Simulation summary

| Compound | Case | Theory | Remark | Result |
|---|---|---|---|---|
| interfacial Ru replacing Al in the CSL-matched interface of Al3Sc(111) with a two-layer graphene stack | substituting on the most compressed Al site, one solute atom per 0.87 nm², matched at 3:16 surface cells, rotated by 30°, graphene strained by 1.8% and 1.8% | r²SCAN+rVV10 | not checked against measurements; an idealized interface, with no sites tried inside the graphene; a lower, rearranged form isn't counted | segregation energy relative to a substitutional site in bulk Al3Sc (negative = favorable segregation) 0.41 eV |
| Co substituting for Al at the coincidence interface of Al3Sc(111) with Ti-terminated TiN(111) | substituting for Al 3.6 Å from the interface plane, one solute atom per 0.87 nm², matched at 1:4 surface cells, rotated by 0°, TiN strained by -3.4% and -3.4% | r²SCAN | not checked against measurements; an idealized interface, with no sites tried inside the TiN | segregation energy relative to a substitutional site in bulk Al3Sc (negative = favorable segregation) 0.16 eV |
| Co substituting for Al at the coincidence interface of Al3Sc(111) with N-terminated WC-type TaN(0001) | one solute atom per 0.87 nm², matched at 1:4 surface cells, rotated by 0°, TaN strained by -1.6% and -1.6% | PBEsol | not checked against measurements; an idealized interface, with no sites tried inside the TaN | solute segregation energy to the energetically preferred site from a substitutional site in bulk Al3Sc (negative if bound) -0.12 eV |